HfO<sub>2</sub>/SiO<sub>2</sub> on strained Si<sub>0.5</sub>Ge<sub>0.5</sub>(001) with the in-plane lattice constant of Si, mean line of the regular Hf atoms inside the amorphous HfO2 in a stack by HSE06 ΔSCF (remark: one small model of the interface; the alloy is an ordered stand-in) -> difference of the Hf 4f binding energy from that of gaseous HfF4 (the solid's counted from the valence band maximum of Si0.5Ge0.5, and the gas's from the vacuum level) -7.80 eV